DFT results

Crystal & Space group & Case & Functional & Remark & Result \\
\hline
CaNiIn2 & - & slab cut parallel to the (001) plane, thickness ~8 Å, Cd replacing the outermost In atoms & vdW-DF3-opt2 & - & work function 4.12 eV \\
Sn4PtS2Se8 & P3m1 & neutral antisite tin on the sulfur sublattice (Sn_S) (next to 3 Pt), 45-atom cell, chemical potentials of the pure elements & GAM & doubtful: it includes the strain energy of another functional's geometry & formation energy 0.58 eV \\
InGa4N2As3 & R3m & (11-20) surface plane, 5.6 Å thick & HSE06 & doubtful: the cell's symmetry or starting geometry may have kept it from a lower structure & computed smallest direct gap 1.306 eV \\
KFeMo2O8 & P-3m1 & neutral interstitial potassium (K_i), 36-atom supercell & PBEsol & - & net spin moment of the cell 14 μB; largest spin moment on one atom 3.735 μB \\
N2SI2 & P21/c & sheet, 2 layers & HSE06+D3(BJ) & - & electron affinity 3.47 eV \\
Ag2VAsO6 & P-1 & phosphorus incorporated on the arsenic sublattice (P_As), on 1 of 4 sublattice sites & DD-RSH-CAM & - & computed widest gap near the Fermi level 4.328 eV; computed gap between filled and empty levels 4.328 eV \\
Y2Pd2In & P4/mbm & cadmium incorporated on the palladium sublattice (Cd_Pd), on 1 of 12 sublattice sites & PET-OMat-S (machine-learned potential) & - & substitution energy 1.33 eV \\
Rh3Zn & I4/mmm & neutral interstitial oxygen atom (O_i), 32-atom cell, Zn-rich growth conditions & HSE06 & doubtful: it includes the strain energy of another functional's geometry & formation energy 1.58 eV \\